## Y3O3TeCl (R3m, rhombohedral)
a fit to the RPA's screening (on r2SCAN's bands) results
inverse screening radius: 1.33 Å⁻¹

## o'-P2O5 (Pnma)
a fit to the RPA's screening (on r2SCAN's bands) results
inverse screening radius: 1.43 Å⁻¹

## LaF3 (lanthanum fluoride) (P63/m, hexagonal)
a fit to the RPA's screening (on r2SCAN's bands) results
inverse screening radius: 1.41 Å⁻¹

## K2O (potassium oxide) (C2/m, monoclinic)
a fit to the RPA's screening (on r2SCAN's bands) results
inverse screening radius: 1.04 Å⁻¹

## α-PbO2-type germanium dioxide
a fit to the RPA's screening (on r2SCAN's bands) results
inverse screening radius: 1.53 Å⁻¹

## akimotoite (MgSiO3) (R-3)
a fit to the RPA's screening (on r2SCAN's bands) results
inverse screening radius: 1.53 Å⁻¹

## LiTmO2 (lithium thulium oxide) (I41/amd, tetragonal)
a fit to the RPA's screening (on r2SCAN's bands) results
inverse screening radius: 1.37 Å⁻¹

## Ba2Si(BF4)2F6 (P1, triclinic)
a fit to the RPA's screening (on r2SCAN's bands) results
inverse screening radius: 1.48 Å⁻¹

## Sr2YBiO6 (Pn-3, cubic)
a fit to the RPA's screening (on r2SCAN's bands) results
inverse screening radius: 1.36 Å⁻¹

## RbYO2 (R-3m, rhombohedral)
a fit to the RPA's screening (on r2SCAN's bands) results
inverse screening radius: 1.39 Å⁻¹

## K4PbO4 (P-1)
a fit to the RPA's screening (on r2SCAN's bands) results
inverse screening radius: 1.27 Å⁻¹

## Ca2SiO4 (dicalcium silicate) (Pbam, orthorhombic)
a fit to the RPA's screening (on r2SCAN's bands) results
inverse screening radius: 1.48 Å⁻¹

## KClO3 (potassium chlorate) (P3m1, trigonal)
a fit to the RPA's screening (on r2SCAN's bands) results
inverse screening radius: 1.40 Å⁻¹

## KCN (potassium cyanide) (P4/mmm, tetragonal)
a fit to the RPA's screening (on r2SCAN's bands) results
inverse screening radius: 1.28 Å⁻¹